Simulation summary

(2×1)-reconstructed Si(100) surface with one H per dimer atom, of which 5.1 per nm² are then replaced with F, recoil ejection of SiF from the surface, 1.18 nm² cell, 0 K, one simulation of a 8.61 eV kick along the outward normal to the whole SiF unit, which is anchored by 3 Si-Si bonds and whose Si sits 1.52 Å below the top atom by r2SCAN molecular dynamics → maximum magnitude of the restoring force acting on the outgoing SiF 4.55 eV/Å, Δz(SiF) at peak force 1.19 Å, angle between the SiF velocity and the surface normal at the moment of escape 40 deg, in-plane centre-of-mass kinetic energy of the SiF group as it comes free 0.45 eV, rovibrational kinetic energy of SiF as it clears the surface 0.05 eV, total kinetic energy of the slab atoms at the moment the SiF comes clear 0.69 eV